Zn2GeO4 (zinc germanate) in No. 74 (lattice parameters set to Zn2SiO4 values) was studied in r²SCANh, where its computed band gap Eg equals 2.90 eV. Experimentally, unstrained Zn2GeO4 (R-3) has a band gap of 4.68 eV. Within PET-MAD-S 1.6 (machine-learned potential), YAl3C3 in P63/mmc is found to have a ΔEf of -0.48 eV atom⁻¹.